Calculated properties

tetragonal CsPb₂Br₅ by the Wannier-Mott model (on r2SCAN's masses and permittivity) → radius of the exciton by the Wannier-Mott model 4.2 Å, binding energy of the exciton by the Wannier-Mott model 0.381 eV
LiBaCd3P3 (space group R3m) by the Wannier-Mott model (on r2SCAN's masses and permittivity) → radius of the exciton by the Wannier-Mott model 50.4 Å, binding energy of the exciton by the Wannier-Mott model 0.014 eV